With r2SCAN+rVV10, we obtain for Mg-substituted polar orthorhombic ZrO₂ with Mg on 3.12% of cation sites and 1.56% of the O sites vacant to compensate it ((001) epitaxial film, biaxial strain of -1%, alloy modelled by one Zr₃₁MgO₆₃ SQS, spatially uniform switching by oxygen transit through the metal planes, via Pbcm) a mean anion travel with respect to the cation sublattice of 0.697 Å and an effective charge per anion over the polarization reversal path of -1.97 e.